{"formula": "Fe₃Pd₂Pt", "sg": "Cmmm", "case": "neutral antisite Pd on the Fe sublattice (PdFe) (next to 4 Fe, 6 Pd and 2 Pt), 36-atom cell", "xc": "DFT (r2SCAN)", "N(E) within ~0.4 eV of EF [states/eV per atom]": 0.617, "spin polarization around the Fermi energy [%]": -55.77, "total magnetization of the cell [Bohr magnetons]": 60.24, "maximum local spin moment [Bohr magnetons]": 3.251}
{"formula": "Al2PAs", "sg": "R-3m", "case": "neutral As-on-P antisite, 32-atom cell", "xc": "hybrid DFT (HSE06)", "N(E) within ~0.4 eV of EF [states/eV per atom]": 0.250}
{"formula": "O₅PRh", "sg": "C2/c", "case": "neutral vacancy on the O sublattice (VO) (site 1 of 3), 28-atom cell", "xc": "DFT (PBEsol)", "N(E) within ~0.4 eV of EF [states/eV per atom]": 0.484, "spin polarization around the Fermi energy [%]": -11.64, "total magnetization of the cell [Bohr magnetons]": 2.896, "maximum local spin moment [Bohr magnetons]": 0.524}
{"formula": "Ti4Ru5Al", "sg": "P4/mmm", "case": "Hf substituting for Ti (14-fold site), 5% Hf", "xc": "OFR2", "N(E) within ~0.4 eV of EF [states/eV per atom]": 0.279}
{"formula": "FeCoAl2", "sg": "Pmma", "case": "Ga substituting for Al (next to 2 Co and 6 Fe), 1 in 16", "xc": "r2SCAN+rVV10", "remark": "doubtful: the cells may be in different spin or electronic states, so their differences needn't come from the stated change", "N(E) within ~0.4 eV of EF [states/eV per atom]": 0.474, "spin polarization around the Fermi energy [%]": -25.79, "total magnetization of the cell [Bohr magnetons]": 6.863, "maximum local spin moment [Bohr magnetons]": 1.898}
{"formula": "famatinite Cu₃S₄Sb", "sg": "I-42m", "case": "Mn incorporated on the Sb sublattice (MnSb), 1 in 4", "xc": "optB88-vdW", "N(E) within ~0.4 eV of EF [states/eV per atom]": 0.413, "spin polarization around the Fermi energy [%]": 13.76, "total magnetization of the cell [Bohr magnetons]": 2.39, "maximum local spin moment [Bohr magnetons]": 3.146}
{"formula": "Pd₅SiTi", "sg": "P4/mmm", "case": "neutral antisite Ti on the Pd sublattice (TiPd) (12-fold site), 28-atom cell", "xc": "DFT (r2SCAN)", "N(E) within ~0.4 eV of EF [states/eV per atom]": 0.457}
{"formula": "CuGaGeZr", "sg": "P4/nmm", "xc": "DFT (LDA)", "N(E) within ~0.4 eV of EF [states/eV per atom]": 0.494}
{"formula": "Al₆Cu₂IrRu₃", "sg": "P4/mmm", "xc": "vdW-DF-cx", "N(E) within ~0.4 eV of EF [states/eV per atom]": 0.478}
{"formula": "CoCrMn₂", "sg": "P4/mmm", "case": "neutral antisite Mn on the Co sublattice (MnCo), 32-atom cell", "xc": "DFT (r2SCAN)", "remark": "doubtful", "N(E) within ~0.4 eV of EF [states/eV per atom]": 0.299, "spin polarization around the Fermi energy [%]": 54.50, "total magnetization of the cell [Bohr magnetons]": 44.02, "maximum local spin moment [Bohr magnetons]": 3.798}
{"formula": "HfRuPdGa", "sg": "I-4m2", "xc": "r2SCAN+SOC", "N(E) within ~0.4 eV of EF [states/eV per atom]": 0.293}
{"formula": "CrNi₇", "sg": "P-6m2", "case": "Au incorporated on the Ni sublattice (AuNi) (site 3 of 3), 1 in 21", "xc": "HISS", "N(E) within ~0.4 eV of EF [states/eV per atom]": 0.255, "spin polarization around the Fermi energy [%]": 0.24, "maximum local spin moment [Bohr magnetons]": 3.539}
{"formula": "Mn₄TiW", "sg": "F-43m", "xc": "HISS", "N(E) within ~0.4 eV of EF [states/eV per atom]": 0.673}
{"formula": "BiScZr", "sg": "I4/mmm", "case": "Nb incorporated on the Zr sublattice (NbZr), 1 in 10", "xc": "DFT (PBEsol)", "N(E) within ~0.4 eV of EF [states/eV per atom]": 0.912}
{"formula": "LaPSc", "sg": "I4/mmm", "case": "Zr incorporated on the Sc sublattice (ZrSc), 10% Zr", "xc": "hybrid DFT (HSE06)", "N(E) within ~0.4 eV of EF [states/eV per atom]": 0.829}
{"formula": "As₄CuGe₃", "sg": "Pmn2₁", "case": "P incorporated on the As sublattice (PAs) (site 1 of 3), 1 in 16", "xc": "HISS", "N(E) within ~0.4 eV of EF [states/eV per atom]": 0.119}